{"compound": "gas-phase reaction Mo(NtBu)2(NMe2)2 + HF → Mo(NtBu)2F(NMe2) + HNMe2", "method": "r2SCAN-D4//PBE0-D3(BJ)", "remark": "not checked against measurements", "reaction enthalpy at 298 K [kJ/mol]": -65.6}
{"compound": "gas-phase reaction Si(CH3)3(NHSi(CH3)3) + Si(OH)2(OSiH3)2 → Si(CH3)3(OSi(OH)(OSiH3)2) + Si(CH3)3(NH2)", "system": "second reactant: a molecular model of a geminal silanol; surface modeled: silica", "method": "ωB97M-V//ωB97X-D3(BJ)", "remark": "not checked against measurements", "reaction enthalpy at 298 K [kJ/mol]": -59.1, "Gibbs energy of reaction at 100 °C and 1 bar [kJ/mol]": -61.4, "Gibbs energy of reaction at 200 °C and 1 bar [kJ/mol]": -61.5, "Gibbs energy of reaction at 300 °C and 1 bar [kJ/mol]": -61.5, "Gibbs energy of reaction at 400 °C and 1 bar [kJ/mol]": -61.4}
{"compound": "gas-phase reaction Al(CH3)BrCl → AlBr + CH3Cl", "method": "r2SCAN+rVV10//PBE0-D3(BJ)", "remark": "not checked against measurements", "reaction enthalpy at 298 K [kJ/mol]": 313.1}
{"compound": "gas-phase reaction GaH2(CF3) → GaH + CHF3", "method": "r2SCAN-D4//PBE0-D3(BJ)", "remark": "not checked against measurements", "reaction enthalpy at 298 K [kJ/mol]": 49.4}
{"compound": "gas-phase reaction AlH(CH3)Cl → Al(CH3) + HCl", "method": "rev-vdW-DF2//PBE0-D3(BJ)", "remark": "the same calculation in ωB97M-V missed its lab check", "reaction enthalpy at 298 K [kJ/mol]": 259.7}
{"compound": "the gas-phase ligand exchange MoO2I2 + SiH2Cl2 → MoO2ClI + SiH2ClI", "method": "CCSD(T)//ωB97X-D3(BJ)", "remark": "not checked against measurements", "reaction enthalpy at 298 K [kJ/mol]": 23.5}
{"compound": "gas-phase reaction SbI3 + NH3 → SbI2(NH2) + HI", "method": "r2SCAN-D4//PBE0-D3(BJ)", "remark": "not checked against measurements", "reaction enthalpy at 298 K [kJ/mol]": 90.7}
{"compound": "gas-phase reaction Al(CH3CH(CH2)CH3)Br2 → AlHBr2 + CH3C(CH2)CH3", "method": "PBE0-D3(BJ)", "remark": "the same calculation in ωB97M-V missed its lab check", "reaction enthalpy at 298 K [kJ/mol]": 124.4, "reaction entropy at 298 K and 1 bar [J/(mol K)]": 159}
{"compound": "gas-phase reaction CH3C(CH3)NC(CH3)O → CH3C(CH3)NH + CH2CO", "method": "optB88-vdW//PBE0-D3(BJ)", "remark": "not checked against measurements", "reaction enthalpy at 298 K [kJ/mol]": 117.7}
{"compound": "the gas-phase silylation Al(C2H5)3 + Si2H6 → Al(C2H5)2(SiH3) + SiH3CH2CH3", "method": "r2SCAN-D4//ωB97X-D3(BJ)", "remark": "not checked against measurements", "reaction enthalpy at 298 K [kJ/mol]": -6.8}
{"compound": "gas-phase reaction Al(iPr-amd)I2 → Al(CH3)I2 + CH3CH(CH3)NCNCH(CH3)CH3", "system": "iPr-amd: N,N'-diisopropylacetamidinate", "method": "ωB97M(2)//PBE0-D3(BJ)", "remark": "not checked against measurements", "reaction enthalpy at 298 K [kJ/mol]": 288.1}
{"compound": "the gas-phase reaction Al(CH3O)(CH3)2 → Al(CH3O) + C2H6", "method": "PBE0-D3(BJ)", "remark": "not checked against measurements", "reaction enthalpy at 298 K [kJ/mol]": 106.8, "reaction entropy at 298 K and 1 bar [J/(mol K)]": 106}
{"compound": "gas-phase reaction IrCl(PF3)2 + H2 → IrH(PF3)2 + HCl", "method": "ωB97M-V//PBE0-D3(BJ)", "remark": "not checked against measurements", "reaction enthalpy at 298 K [kJ/mol]": 109.1, "Gibbs energy of reaction at 298 K and 1 bar [kJ/mol]": 96, "Gibbs energy of reaction at 500 K and 1 bar [kJ/mol]": 87, "Gibbs energy of reaction at 700 K and 1 bar [kJ/mol]": 78}
{"compound": "gas-phase reaction WOF → WO + F", "method": "PBE0-D3(BJ)", "remark": "spin-orbit coupling is treated only roughly; a ground state's spin is unsure", "reaction enthalpy at 298 K [kJ/mol]": 582.8, "reaction entropy at 298 K and 1 bar [J/(mol K)]": 97}
{"compound": "gas-phase reaction WO2I → WO2 + I", "method": "r2SCAN-D4//PBE0-D3(BJ)", "remark": "not checked against measurements", "reaction enthalpy at 298 K [kJ/mol]": 339.8}
{"compound": "gas-phase reaction VOCl3 + HF → VOFCl2 + HCl", "method": "r2SCAN-D4//PBE0-D3(BJ)", "remark": "not checked against measurements", "reaction enthalpy at 298 K [kJ/mol]": -14.2}
{"compound": "gas-phase reaction CoCp(chd) + NH3 → Co(NH2)(chd) + CpH", "system": "chd: 1,3-cyclohexadiene", "method": "CCSD(T)//PBE0-D3(BJ)", "remark": "not checked against measurements; a ground state's spin is unsure; a large T1 diagnostic", "reaction enthalpy at 298 K [kJ/mol]": 242.4}
{"compound": "the gas-phase reaction AlH2(CH3O) → AlH2 + CH3O", "method": "optB88-vdW//PBE0-D3(BJ)", "remark": "not checked against measurements", "reaction enthalpy at 298 K [kJ/mol]": 458.9}
{"compound": "gas-phase reaction Zn(C2H5)Cl → Zn(C2H5) + Cl", "method": "r2SCAN+rVV10//PBE0-D3(BJ)", "remark": "not checked against measurements", "reaction enthalpy at 298 K [kJ/mol]": 450.4}
{"compound": "gas-phase ligand-exchange reaction SiH2I2 + SiH3N(CH3)2 → SiHI2N(CH3)2 + SiH4", "method": "PBE0-D3(BJ)//ωB97X-D3(BJ)", "remark": "not checked against measurements", "reaction enthalpy at 298 K [kJ/mol]": -29.2}
{"compound": "the gas-phase reaction Al(OMe)3 + H2S → Al(OMe)2(SH) + MeOH", "method": "ωB97M-V//PBE0-D3(BJ)", "remark": "not checked against measurements", "reaction enthalpy at 298 K [kJ/mol]": 22.6, "Gibbs energy of reaction at 298 K and 1 bar [kJ/mol]": 17, "Gibbs energy of reaction at 500 K and 1 bar [kJ/mol]": 12, "Gibbs energy of reaction at 700 K and 1 bar [kJ/mol]": 6}
{"compound": "gas-phase reaction AlH3(NEtMe2) + H2O → AlH2(OH)(NEtMe2) + H2", "method": "ωB97M(2)//PBE0-D3(BJ)", "remark": "not checked against measurements", "reaction enthalpy at 298 K [kJ/mol]": -119.7}
{"compound": "gas-phase reaction CH3CH2SH + Si(NH2)4 → NH3 + Si(NH2)3(SCH2CH3)", "system": "second reactant: a molecular model of an amino group; surface modeled: silicon nitride", "method": "PW6B95-D3(BJ)//ωB97X-D3(BJ)", "remark": "not checked against measurements", "reaction enthalpy at 298 K [kJ/mol]": 4.5}
{"compound": "gas-phase reaction Si(CH3)3(OC(CH3)(CHC(CH3)(O))) → Hacac + Si(CH2)(CH3)2", "system": "Hacac: acetylacetone (enol)", "method": "CCSD(T)//PBE0-D3(BJ)", "remark": "not checked against measurements", "reaction enthalpy at 298 K [kJ/mol]": 270.2}